First-principles data

When Sc at the symmetric tilt GB in hcp Ru with boundary plane (10-12) and tilt axis [1-210] (areal solute density 1.46 atoms/nm²) is calculated with DFT-PBEsol (remark: the same calculation in r2SCAN missed its lab check), the strongest-binding-site segregation energy, relative to the most stable site in bulk Ru (negative if bound) is -0.88 eV.